Simulation summary

low-density non-crystalline InGaZnO4 (mass density 4.75 g/cm³), O atom (neighbours Zn at 1.89 Å (which has 3 O), Ga at 1.92 Å (4 O), Ga at 2.13 Å (5 O), In at 2.22 Å (5 O); 1.81 Å from the defect) at an O vacancy (charge +2; the missing O was bonded to 1 In, 1 Ga and 2 Zn; nearest metals Zn at 2.0 Å, Ga at 2.1 Å, Zn at 2.1 Å, In at 2.9 Å and Zn at 3.1 Å) by DFT-r2SCAN (remark: not checked against measurements; a learned potential made the glass; without the cell's charged background, about 0.2 eV higher per unit of positive charge; with the core hole its sign may differ) -> initial-state O 1s binding-energy shift (relative to its element's mean in the defect-free film) 0.80 eV, initial-state O 1s binding-energy shift (relative to the same atom without the defect) 0.94 eV
ferroelectric orthorhombic ZrO2, nitrogen interstitial (N_i), using elemental reference phases for the atomic chemical potentials by DFT-HSE06 (remark: a lower state may be missing; not checked against measurements) -> formation energy with Fermi level at valence band top (charge -3) 14.47 eV
RuF5(a) + AlH2(a) → RuF4(a) + AlH2F(a) on a Ru(0001) surface by harmonic transition-state theory on r²SCAN+rVV10//rev-vdW-DF2 (remark: the same calculation in rev-vdW-DF2 missed its lab check on barriers; further bonds break past the saddle) -> log10 of the forward rate constant in s⁻¹ (200 °C, per site at unit coverages) 11.1, log10 of the forward rate constant in s⁻¹ (300 °C, per site at unit coverages) 11.3, log10 of the forward rate constant in s⁻¹ (400 °C, per site at unit coverages) 11.4, log10 of the backward rate constant in s⁻¹ (300 °C, per site at unit coverages) -9.3
tetragonal (P42/nmc) ZrO2 doped with Si on 6.25% of the cation sites, plus uncompensated vacancies on 1.56% of the O sites, stress-free, Zr30Si2O63 SQS supercell, one configuration by r²SCAN+rVV10 -> mean Bader charge of Si 3.30 e, mean Bader charge of Zr 2.66 e, mean Bader charge of O -1.37 e
clean Ta(110) single-crystal surface, ordered monolayer of the thiol C6H6S (R-SH → RS* + ½ H2, R = phenyl), areal density 5.21 nm⁻², 2-molecule supercell by BEEF-vdW on rev-vdW-DF2 geometries (remark: not checked against measurements) -> reaction energy per molecule (from the uncoated surface and the gas, negative if favourable) -2.38 eV, work function of the uncoated surface 5.01 eV
clean (110) facet of Mo, reaction MoCl5 → MoCl4* + Cl* at a full inhibitor layer of hexafluoroacetylacetone (enol) (bound by Hhfac → C5HO2F6* + ½ H2; 2.6 per nm²), less one molecule per cell,, 1.54 nm² supercell, gas pressure 10 Pa by transition-state theory on optB88-vdW//r²SCAN+rVV10 (remark: not checked against measurements; an upper limit; with estimated vibrations) -> log10 of the reaction probability per collision (400 °C) 0.0
amorphous mixed oxide of indium, gallium and zinc in the atomic proportions 1:1:2, O atom (bonded to 2 In and 1 Zn; 3.26 Å from the defect) at interstitial H (charge -1; as a hydroxyl; nearest metals In at 2.5 Å, In at 2.6 Å, Zn at 2.6 Å, Zn at 2.8 Å and In at 2.9 Å) by DFT-r2SCAN (remark: such values missed their lab check; a learned potential made the glass; metals trap two of the electrons, and in HSE06 such forms are almost never as stable as charge +1) -> quadrupole coupling C_Q of ¹⁷O 6.49 MHz, field-gradient asymmetry η 0.11
TiSi2 (Fddd, orthorhombic), hafnium on the silicon site (Hf_Si), axes labelled so that c > b > a by LAK + defect scattering theory (remark: not checked against measurements) -> residual resistivity in the dilute limit (averaged over directions) 29.3 μΩ cm per at.%
non-crystalline Al2O3 carrying 7.2 OH per nm² of surface, F atom (bonded to Al of the surface) of reacted MoF6 (split into F5MoO (with O from the slab, with no bond to the surface) and F (on Al)), adsorbed at an areal density of 0.90/nm² by PBEsol ΔSCF on r²SCAN+rVV10 geometries (remark: its lab check passed, but had no case like this; one small patch, and a learned potential made the glass; the surface is metastable, as it has a lower form; includes a rearrangement of the slab; other products may be lower) -> core-level F 1s binding energy (from the vacuum level of the adsorbate-free surface, calibrated to one measured line) 689.62 eV
free-standing (100)-oriented anatase TiO2 film (I41/amd, 8 cation layers thick), 2×1 supercell, 10 H2O adsorbed on each surface per 72 Å² cell by r²SCAN+rVV10 (remark: not checked against measurements; these methods wrongly put other TiO2 phases below rutile) -> energy relative to the bulk rutile (P42/mnm) phase and free H2O at 0 K -286.7 meV per cation, energy of the crystal that it was cut from relative to the bulk rutile (P42/mnm) phase -4.3 meV per cation
aqueous cleavage of the Si-O bond of Si(OH)-O at a corner of the cage Si4O6, whose other corners bear H (a cluster model of SiO2) by F⁻, associative pathway, 3 additional explicit waters, etchant concentration 1 mol/L by ωB97M-V/SMD//B3LYP-D4 (remark: this method missed its lab check) -> Gibbs energy barrier at 25 °C (largest rise from the reactants or any minimum reached first) 31.3 kJ/mol, log10 of the Eyring rate per bond in s⁻¹ (25 °C, 1 mol/L of etchant) 7.3, log10 of the second-order Eyring rate constant per bond in L mol⁻¹ s⁻¹ (25 °C, dilute limit) 7.3
gaseous CH2FCF3, name: 1,1,1,2-tetrafluoroethane by PBE0-D3(BJ)//ωB97X-D3(BJ) (remark: not checked against measurements; the ion is at best metastable) -> adiabatic electron affinity (the anion is much stretched) -0.55 eV, anion vertical detachment energy (the anion is much stretched) 2.80 eV
clean (110) facet of W, reaction CHO2* → H* + CO2 at a full inhibitor layer of HCOOH (bound by HCOOH → CHO2* + ½ H2; 7.4 per nm²), 1.48 nm² periodic slab model by r²SCAN+rVV10 -> C-H distance at the transition state (a bond that the reaction breaks) 1.48 Å, O-W distance at the transition state (a bond that the reaction breaks, shorter of two) 2.05 Å, O-W distance at the transition state (a bond that the reaction breaks, longer of two) 3.18 Å, lower bound on the transition state's imaginary frequency 549 cm-1, zero-point correction to the activation barrier -0.18 eV
gas-phase reaction Ta(NtBu)(NMe2)3 + H2 → Ta(NtBu)H(NMe2)2 + HNMe2 by transition-state theory on ωB97M-V//PBE0-D3(BJ) (remark: not checked against measurements) -> log10 of the rate per molecule in s⁻¹ under 100 Pa of the co-reactant (200 °C) -8.0, log10 of the rate per molecule in s⁻¹ under 100 Pa of the co-reactant (300 °C) -5.8, log10 of the rate per molecule in s⁻¹ under 100 Pa of the co-reactant (400 °C) -4.4
N adsorbed on Ge(100)-(2×1):H, one H per dimer atom, coverage 0.78 per nm², reacted: NH (with H from the surface, on Ge) by r²SCAN+rVV10 (remark: not checked against measurements; other products may be lower) -> reactive adsorption energy from the gas (negative if exothermic) -3.84 eV
one molecule of H2O on a suspended single-layer h-BN nanosheet with a V_6 pore (one hexagon removed) whose 6 edge atoms are each decorated with one H, bound by physisorption by r²SCAN+rVV10 -> shortest distance from the molecule's O to the sheet's H 2.63 Å, longest O-H bond length in the molecule 0.969 Å, largest displacement of an atom of the sheet 0.54 Å, net spin moment 0.00 μB
amorphous Si3N4 with surface densities of 4.3 NH2 and 4.3 NH per nm², reaction [C2F3O2]* + HfCl4 → Cl* + [C2F3O2]HfCl3 at a full inhibitor layer of CF3COOH (bound by CF3COOH + NH2* → C2O2F3* + NH3; 3.4 per nm²), 1.16 nm² periodic slab model by r²SCAN+rVV10 (remark: one patch of a glass that a learned potential made; the slab has a lower form) -> Bader charge of the reacting Si atom at the transition state 3.08 e, Bader charge of the reacting O atom at the transition state -1.31 e, Bader charge of the reacting Hf atom at the transition state 2.47 e, Bader charge of the reacting Cl atom at the transition state -0.70 e
gas-phase dissociation SiCl3(NHMe) → SiCl3 + NHMe by ωB97M-V//ωB97X-D3(BJ) (remark: not checked against measurements) -> bond dissociation energy at 0 K 4.49 eV
MFM capacitor at V = 0 (film: Pca21 Hf0.5Zr0.5O2 (001), both electrodes: TiN (111) with Ti termination), 8 cation layers, ordered alloy, rock-salt TiN strained to match the film, abrupt interfaces, single domain, polarization referenced to cubic fluorite by r²SCAN+rVV10 (remark: not checked against measurements) -> lower principal strain of the electrode to fit the film (positive if tensile) 1.2 %, higher principal strain of the electrode to fit the film (positive if tensile) 1.4 %
diamond cubic Si (Fd-3m), Te on Si's site next to interstitial N, charge +1, atom: N with 3 Si at 1.71 to 1.76 Å, part of the defect by r²SCAN ΔSCF (remark: such values missed their lab check; one k-point can split like atoms by about 0.3 eV) -> core-level N 1s binding-energy shift (relative to N on Si's site at charge -1) -0.18 eV, initial-state part of the N 1s shift (relative to N on Si's site at charge -1) -0.46 eV, final-state (screening) part of the N 1s shift (relative to N on Si's site at charge -1) 0.28 eV
gallium zinc oxide (amorphous, 1 Ga per 2 Zn), O atom (bonded to 2 Ga and 2 Zn; 3.33 Å from the defect) at an O vacancy (charge 0; the missing O was bonded to 1 Ga and 2 Zn; nearest metals Zn at 1.4 Å, Ga at 1.5 Å, Zn at 2.2 Å, Ga at 3.2 Å and Ga at 3.5 Å) by DFT-r2SCAN (remark: not checked against measurements; a learned potential made the glass; with the core hole its sign may differ) -> initial-state O 1s binding-energy shift (relative to its element's mean in the defect-free film) 0.38 eV, initial-state O 1s binding-energy shift (relative to the same atom without the defect) 0.10 eV
amorphous In-Ga-Zn oxide (In:Ga:Zn = 5:1:3), O atom (bonded to 1 In, 1 Ga and 2 Zn at 1.80 to 2.22 Å), defect-free, quenched sample 2 by DFT-r2SCAN (remark: such values missed their lab check; a learned potential made the glass) -> quadrupole coupling C_Q of ¹⁷O -2.49 MHz, field-gradient asymmetry η 0.57
the reaction SiH4* → SiH3* + H* on Rh(111) precovered with 9.9 Si per nm², 1.01 nm² cell by rev-vdW-DF2 (remark: this method missed its lab check on clean surfaces' barriers) -> activation barrier from the adsorbed reactant 0.33 eV, reverse activation barrier from the separately adsorbed products 1.36 eV, energy of the transition state relative to the gas-phase reactant 0.10 eV
regular Si-O bond near the interface of HfO2/SiO2 on Si0.75Ge0.25(001) strained to Si, 0.5 Å into the amorphous SiO2 from interface 1, the upper (001) face of Si0.75Ge0.25 against SiO2, total charge 0, reaction: Si-O + H2 → Si-H + H-O by r²SCAN+rVV10 (remark: one path at one site in one model; may include a change elsewhere in the stack; not checked against measurements) -> reverse barrier 0.85 eV
C2H6 adsorbed on α-cristobalite SiO2(101) with 4.9 × 10¹⁴ single silanols per cm², adsorbed without dissociation, 0.61/nm² by ωB97M-V//r²SCAN+rVV10 (remark: the same calculation in r2SCAN+rVV10 missed its lab check) -> adsorption energy (negative if bound) -0.26 eV
Al3Sc (Pm-3m, cubic), gold on the scandium site (Au_Sc) by RPBE on r²SCAN geometries (remark: not checked against measurements) -> solution energy (against bulk Au and bulk Sc) 2.19 eV
HfO2(-111) (monoclinic, clean surface), ordered monolayer of the phosphonic acid C11H23O3P (R-PO(OH)2 → RPO3H* + H*, R = undec-10-enyl, H* on a surface anion) by BEEF-vdW on rev-vdW-DF2 geometries (remark: not checked against measurements; a small difference, which magnifies errors; at one density or more, a proton has passed between the heads, so the equation gives their average form; at one density or more, protons moved, so the layer isn't quite the equation's product) -> reaction energy per added molecule (on going from 2.29 to 4.58 per nm², negative if favourable) -1.4 eV
bare Mo(110) versus amorphous SiO2 with 4.1 OH per nm², initial uptake of MoCl5 after the inhibitor 3-hexyne (100 Pa; a layer with a one-molecule gap in each cell wherever it stays), precursor at 10 Pa by transition-state theory on optB88-vdW//r²SCAN+rVV10 (no better than guessing on published processes) (remark: r2SCAN+rVV10 missed its lab check on sticking probabilities; first steps on ideal surfaces, not a film's selectivity; one patch of a glass that a learned potential made; the slab has a lower form; this approach missed its lab check on selectivity; uptake on Mo(110) may be too high; uptake on SiO2 may be too low) -> log10 of the uptake rate on Mo(110) over that on SiO2 (250 °C) 0.0, log10 of the uptake rate on Mo(110) over that on SiO2 (400 °C) 0.4, log10 of the uptake rate on Mo(110) over that on SiO2 (550 °C) 1.0
InN, antimony on the indium site (Sb_In) by DD-RSH-CAM -> distance from the Sb atom to its nearest neighbour, N (charge +2) 2.02 Å, displacement of the Sb atom from the lattice site (charge +2) 0.01 Å
V2GaC (P63/mmc), r2SCAN structure by LAK -> product ρλ of resistivity and mean free path (constant mean free path, along a) 9.75 ×10⁻¹⁶ Ω m², product ρλ of resistivity and mean free path (constant mean free path, along c) 21.1 ×10⁻¹⁶ Ω m², product ρλ of resistivity and mean free path (constant mean free path, from the conductivity's mean over directions) 11.9 ×10⁻¹⁶ Ω m²
β-Ga2O3 (C2/m), C on O's site, on the O site with 3 Ga neighbours at a mean 1.87 Å, net spin 1 μB at charge +5 and 0 μB at charge +4 by HISS (remark: it has rearranged away from the named sites; the same atoms are lower as another defect; an unsure charge correction; such values missed their lab check) -> vertical emission energy if radiative (electron capture at charge +5) 1.67 eV
the gas-phase reaction Ru(cod)(CO)3 → Ru(CO)3 + cod, cod: 1,5-cyclooctadiene by a collision-limit estimate on ωB97M(2)//PBE0-D3(BJ) with Lindemann falloff (remark: not checked against measurements) -> log10 of an upper bound on the rate constant in s⁻¹ (300 °C, in 100 Pa of N2) -4.6